We ran DD-r²SCAN on the Hf vacancy next to W at the Hf position (V_Hf–W_Hf) in monoclinic hafnium(IV) oxide in P21/c (total spin moment of 1 μB in the +1 charge state and 0 μB in the 0 charge state, with a metastable structure in the 0 charge state) (remark: one charge is never the lowest (negative U); such values missed their lab check) and found that its Franck–Condon energy EFC in final charge state +1, from the ground-state geometry of initial charge state 0 is 1.63 eV, its Huang–Rhys S of the final charge state +1 after a vertical transition at the geometry of charge state 0 is 61, its effective phonon frequency ħΩ for charge state +1 in the +1/0 configuration coordinate diagram is 24 meV, its Franck–Condon energy EFC in final charge state 0, from the ground-state geometry of initial charge state +1 is 1.67 eV, its Huang–Rhys S of the final charge state 0 after a vertical transition at the geometry of charge state +1 is 54 and its effective phonon frequency ħΩ for charge state 0 in the +1/0 configuration coordinate diagram is 27 meV.